Ti-Cu compound Ti4Cu (I4/m); PBEsol; formation energy: 0.00 eV atom⁻¹
lanthanum platinum germanide (LaPt2Ge2) (I4/mmm); rev-vdW-DF2 (remark: without LO-TO splitting); highest phonon wavenumber at q = 0 (without LO–TO splitting): 217 cm^-1
niobium nickel arsenide (NbNiAs) (P-62m); TASK; electronic density of states near the Fermi level (within about 0.2 eV): 0.554 states/eV per atom
Ta-Ni-Cu compound TaNi2Cu (I-4m2); LDA; formation energy: -0.18 eV atom⁻¹
ordered CdS0.75Te0.25 (Cmmm); OFR2; V/N: 21.7 Å^3/atom
TaMoSe2Te2 (P3m1), +1.6% biaxial strain in the (0001) plane, other dimensions held; rVV10; min. optical phonon freq. at Γ (imag. as negative): 17.17 cm^-1
ordered Cs0.5Rb0.5MgP (P4mm); PBEsol; εs: 11.6
In3AlAs4 (P3m1); r²SCAN; formation energy: -0.43 eV atom⁻¹
Mg2ZnO3 (Immm); PBEsol; calculated direct gap Eg,dir: 3.555 eV
lead silicide (PbSi3) (P-6m2); PBEsol (remark: without LO-TO splitting); highest phonon wavenumber at q = 0 (without LO–TO splitting): 453 cm^-1
Ti-Hf-Zn compound Ti2HfZn (I4/mmm), on the lattice of Ti2NbZn; r²SCAN; bulk resistivity at room temperature: 48.1 μΩ-cm
InGa2PSb2 (P3m1); LDA; electronic density of states near the Fermi level (within about 0.2 eV): 0.091 states/eV per atom
Zr-Pd-Sn compound ZrPdSn (P6_3mc); r²SCAN; formation energy: -0.79 eV atom⁻¹
Ti-Nb-Al compound TiNbAl6 (P4/mmm); WC; formation energy: -0.42 eV atom⁻¹
ordered Rb0.5Na0.5LiTe (P4mm); PBEsol; V/N: 29.3 Å^3/atom
calcium manganese lead germanide (Ca2Mn4PbGe3) (Amm2); PBEsol; K0: 85 GPa
Pd (Fm-3m), +1.5% biaxial strain in the (111) plane; optB86b-vdW; resistivity–mean free path product in the basal plane: 4.635 10⁻¹⁶ Ω m²; (ρλ)_c: 3.607 10⁻¹⁶ Ω m²; strain energy: 5.435 meV per atom; average of the two in-plane principal stresses (tension taken as positive): 3.838 GPa
half-Heusler TaIrGe; rSCAN; calculated direct gap Eg,dir: 1.962 eV
gallium aluminum antimonide (Ga2AlSb3) (I-4m2); LDA; calculated direct gap Eg,dir: 0.178 eV
chromium tungsten nitride (CrWN2) (Pmm2); PBEsol; electronic density of states near the Fermi level (within about 0.2 eV): 0.615 states/eV per atom; mean magnitude of the group velocity on the Fermi surface: 3.412 10⁵ m/s
Y-Gd-Al compound YGdAl4 (F-43m); HSE06; V/N: 20.4 Å^3/atom
Ta-Rh-Sn compound TaRhSn (F-43m); HSE06; calculated direct gap Eg,dir: 2.083 eV
Hf4Al2CF (P-3m1); WC; calculated VBM–CBM gap: 0.00 eV
SiTe (Cmc21), -1% biaxial strain in the (010) plane; MN12-SX; calculated direct gap Eg,dir: 1.234 eV
Fe-Co compound Fe2Co (P-3m1), -1.5% biaxial strain in the (0001) plane; PBEsol; net spin moment: 2.26 μB/atom
potassium barium molybdenum oxide (K2BaMo2O8) (R-3m), +1% uniaxial strain along [1-100]; PBEsol; strain energy: 0.186 meV per atom; uniaxial stress (+ tensile, − compressive): 0.353 GPa
Ni2SnO4 (Fd-3m); HSE06 (remark: not the ground state); K0: 184 GPa
La-Co-Ni compound La2Co3Ni (R-3m); PBEsol; stiffness matrix element C13: 90.53 GPa; stiffness matrix element C33: 112.2 GPa; stiffness matrix element C44: 27.55 GPa; highest zone-center phonon frequency of the computed cell: 232.2 cm^-1; maximum local spin moment: 0.612 μ_B; Hill-averaged Poisson ratio: 0.407
LaHCl2 (P63/mmc); r²SCAN+D3(BJ); formation energy: -2.17 eV atom⁻¹
Ba-Ir-Ni compound BaIr2Ni (R-3m); MACE-MPA-0 (machine-learned potential); Voigt–Reuss–Hill shear modulus: 32.57 GPa; E_VRH: 87.22 GPa; stiffness matrix element C11: 224.5 GPa; stiffness matrix element C12: 91.87 GPa; stiffness matrix element C13: 23.62 GPa; stiffness matrix element C33: 135.3 GPa
Ir-In compound IrIn6 (P4/mmm), +1.5% biaxial strain in the (110) plane; PET-MAD-S 1.6 (machine-learned potential) (remark: without LO-TO splitting); highest phonon wavenumber at q = 0 (without LO–TO splitting): 165 cm^-1
ordered LiSrP0.5As0.5 (P-6m2); PBEsol; Debye temperature derived from elastic moduli: 371.9 K